Simulation summary

Crystal, System, Method, Remark, Result
low-density amorphous structure of InGaZnO₄ at 5.53 grams per cubic centimetre, "O atom (bonded to 2 In and 2 Ga; 3.42 Å from the defect) at an O vacancy holding one H (charge -1; as H on metal; the missing O was bonded to 2 In and 1 Ga; nearest metals In at 1.4 Å, In at 2.1 Å, Ga at 2.7 Å, Ga at 3.2 Å and Zn at 3.2 Å)", DFT (r2SCAN), "such values missed their lab check; a learned potential made the glass; it may ionize in a larger cell; metals trap two of the electrons, and in HSE06 such forms are almost never as stable as charge +1", C_Q (e²qQ/h) of ¹⁷O -3.10 MHz; electric field gradient asymmetry parameter 0.85
clean (111) surface of aluminum, "C atom (bonded to H and 2 C; one of 5 alike) of intact adsorbed aniline, θ = 0.91 nm⁻²", r2SCAN on r2SCAN+rVV10 geometries, -, Q_Bader of C (ground state) -0.08 e; Bader charge of C with the core hole (hole charge included) -1.27 e; gain in QTAIM electron population of the adsorbate due to the core hole (exaggerates the charge transfer) 0.79; range (max − min) of C 1s shifts over like atoms in the initial-state approximation 0.19 eV
CH₂N_ads → HCN_ads + H_ads on aluminum-terminated Al₃Ta(110), -, harmonic transition-state theory on rev-vdW-DF2, this method missed its lab check on barriers; a lower minimum than the products' lies just after the saddle, "log10 of the reverse rate constant in s⁻¹ at 300 °C, per site at unit coverages 8.2"
breakup of the free negative ion VOCl₃⁻ into VOCl₂⁻ and Cl fragments, -, ωB97M-V//ωB97X-D3(BJ), "not checked against measurements; unsure, as CCSD(T) disagrees", D(0 K) 3.83 eV